According to r²SCAN+rVV10, a heterobilayer of PtSSe atop PtS<sub>2</sub> obtained from AbC CbA stacking by shifting the upper layer 7/12 of the cell's long diagonal, Se-Pt-S from the bottom (ABC notation read from the bottom, anion planes capitalized, common strained lattice, AbC AcB reached at 1/3) (remark: not checked against measurements) has a total energy relative to the AbC AcB stacking of 20.75 meV per unit cell, a vertical distance between the nearest atomic planes of adjacent layers of 3.102 Å and an electrostatic potential difference (vacuum above minus vacuum below) of -635.2 mV.